First-principles data

4H-SiC, Zn dopant on a C site (Zn_{C}), 4H polytype, hexagonal (h) C site, neutral, 2 unpaired electrons; PBEsol (partly with r²SCAN force constants) + T-matrix (remark: not checked against measurements; leaves out scattering by the defect's spin or reorientation; from a small supercell, whose images affect the defect strongly; sensitive to a small gap between the defect's levels); ν_res, lowest resonant scattering frequency of phonons, sharp or broad, from phase shifts 3.5 THz
amorphous Si2N2O with 1.7 NH2, 3.4 OH and 3.4 NH per nm², etch step (*NH)2(*O)Si(OH) + HF(g) + H2O(g) → (*NH)(*O)SiF(OH) + *NH2 + H2O(g) (HF breaking the Si-N back bond, with H2O as the proton's relay), at the Si that starts bonded to O at 1.62, O at 1.66, N at 1.70 and N at 1.73 Å, whose 1.73 Å bond breaks, 1.18 nm² cell; transition-state theory on r²SCAN+rVV10 (remark: this method missed its lab check on barriers; a higher saddle may lie on the way; its edge-sharing tetrahedra may be unusually reactive; one patch of a glass that a learned potential made; one site of one small amorphous model; the surface is metastable, as it has a lower form); log₁₀ of the surface reaction rate constant k (s⁻¹) from the adsorbed state at 25 °C -10.3; log₁₀ of the surface reaction rate constant k (s⁻¹) from the adsorbed state at 250 °C -1.4; log₁₀ of the surface reaction rate constant k (s⁻¹) from the adsorbed state at 600 °C 3.3
B3-type AlN with cation-site occupancies of 25% Mg and 25% Zr, stress-free, one quasi-random Al24Mg12Zr12N48 cell; r2SCAN (remark: not checked against measurements); energy difference from the wurtzite phase, E − E_wurtzite 34.1 meV per formula unit
interstitial O defect in the near-interface region of a SiO₂/4H-SiC(112̄0) stack, 1.1 Å into the 4H-SiC from interface 2, bonded to 2 Si at charge 0, bonded to 2 Si at charge -2; HSE06 (remark: one site in one model; its rebonding leaves an atom further out short of a bond; its depth differs with its charge); total spin magnetisation in charge state -1 1 μB; nearest-neighbor distance of the O atom, to Si, charge state -1 1.619 angstrom; IAO-based partial atomic charge on O at total charge -1 -0.91 e; peak single-atom spin from Hirshfeld population analysis, on C, in the -1 charge state 0.57 μB